First-principles data

β-phase Si₃N₄(0001) with NH₂ at 6.0 and NH at 6.0 per nm², following replacement of 4.0 NH₂ per nm² with F, one impact of a neutral 25 eV Ar atom, normal incidence (θ = 0°), target point 0.1 Å from the highest Si atom, passing 0.54 Å from H 0.8 Å above the top and 0.95 Å from N at top level, slab held at 0 K, depth below the uppermost host atom (negative values above it) by r²SCAN molecular dynamics (remark: one trajectory, not a mean) → r(projectile–nearest atom) at t = 45.4 fs 1.89 Å, r(projectile–nearest atom) at t = 46.9 fs 1.90 Å, r(projectile–nearest atom) at t = 86.9 fs 2.31 Å, r(projectile–nearest atom) at t = 102.6 fs 1.94 Å, r(projectile–nearest atom) at t = 117 fs 2.59 Å, r(projectile–nearest atom) at t = 144 fs 3.00 Å
initially bare Si(100), with buckled dimers (p(2×2)), after adding 13.5 F per nm², one impact of a neutral 25 eV Xe atom, incident along the normal, aimed at a point 0.1 Å from the highest Si atom, on a line that passes 1.30 Å from F 0.8 Å above the top and 1.50 Å from F 0.6 Å above the top, slab at 0 K, depths below the host's highest atom, negative above it by r²SCAN molecular dynamics (remark: one trajectory, not a mean) → r(projectile–nearest atom) at t = 88.8 fs 2.71 Å, r(projectile–nearest atom) at t = 130.3 fs 2.80 Å, r(projectile–nearest atom) at t = 213.8 fs 2.83 Å, r(projectile–nearest atom) at t = 340.7 fs 3.10 Å, r(projectile–nearest atom) at t = 466.7 fs 3.70 Å, r(projectile–nearest atom) at t = 550.7 fs 3.87 Å